Calculated properties

formula	space group	method	remark	energy relative to the composition-weighted average of LiGeP and LiGeAs in their R3m forms [meV/atom]
Li4Ge4AsP3	R3m	LDA	doubtful: it includes the strain energy of another functional's geometry	3.032
Li4Ge4As3P	R3m	HSE06	doubtful: the cell and its end members may not have kept one structure	3.060